Hf1 O8 Si2 Sn1 (I$\bar{4}$m2) by DFT (PBE) → directional harmonic mean hole mass ⟨1/m$_{h}$*⟩⁻¹ 2.407 m_0
Mg2SnSiO6 (R3) by DFT (r2SCAN) (remark: doubtful) → directional harmonic mean hole mass ⟨1/m$_{h}$*⟩⁻¹ 2.061 m_0